First-principles data

optB88-vdW gives zinc-blende SiGe in F-43m (+1.6% biaxial strain in the (001) plane) a calculated minimum direct band gap of 1.011 eV.

LDA gives Pb4HgSnTe6 in P-3m1 (remark: doubtful: the gap is so narrow that the bands may be inverted) a conduction-band effective mass of 0.14 m0.

vdW-DF-cx gives SnNbGe2 in P-4m2 a formation energy per atom of 0.57 eV per atom.

r²SCAN predicts that CsLuHf2O6 in Amm2 (under an applied pressure of 1.5 GPa) has a calculated minimum direct band gap of 5.034 eV.

GFN1-xTB (tight binding) gives SnSi4C5 in R3m an incompressibility of 199 GPa.

HSE06 predicts that Zn2Sc2S5 in P-3m1 has a calculated minimum direct band gap of 2.773 eV.

PBEsol predicts that Na6AsPO8 in P23 (under an applied pressure of 2.5 GPa) (remark: doubtful) has a directional harmonic mean hole mass ⟨1/mh*⟩⁻¹ of 4.375 m0.

PBE gives Ti4MoN5 in C2/m (-3% biaxial strain in the (001) plane, other dimensions held) a D(E) averaged from about 0.2 eV below to about 0.2 eV above EF of 0.358 states/eV per atom.